First-principles data

Crystal, System, Method, Remark, Core-level O 1s binding-energy shift (relative to its element's mean in the defect-free film) [eV]
a-InGaZnO₄ obtained at a quenching rate of 270 K ps⁻¹, "O atom (neighbours Zn at 1.98 Å (which has 4 O), Zn at 2.11 Å (3 O), In at 2.13 Å (6 O), In at 2.16 Å (5 O); 2.82 Å from the defect) at an O vacancy (charge 0; the missing O was bonded to 2 In and 1 Zn; nearest metals Zn at 1.7 Å, In at 1.8 Å, In at 2.3 Å, Ga at 3.2 Å and Ga at 3.2 Å)", LAK ΔSCF on r2SCAN geometries, not checked against measurements; a learned potential made the glass, -0.62